compound; space group; system; functional; remark; quadrupole interaction constant eQV_zz/h for zirconium-91 [MHz]; quadrupole asymmetry parameter
monoclinic ZrO₂; No. 14; Hf(Zr)-F(O) complex, charge 0, spin 1/2, on the O site with 3 Zr at a mean 2.09 Å, about C1 symmetry, nucleus: Zr with 7 O at 2.07 to 2.26 Å, 3.39 Å from the atom with the most spin; HSE; not checked against measurements; -27.0; 0.76